Calculated properties

PBEsol predicts that Nb3Cu2Al4 (space group C2/m) has an electronic density of states near the Fermi level (within about 0.4 eV) of 0.606 states/eV per atom.

r²SCAN predicts that the neutral niobium self-interstitial in niobium molybdenum selenide (NbMoSe₄) (space group R3m) (24-atom supercell) (remark: doubtful: the average over energy may be far from the value at the Fermi level itself, and can even change the other way) has an electronic density of states near the Fermi level (within about 0.4 eV) of 0.406 states/eV per atom.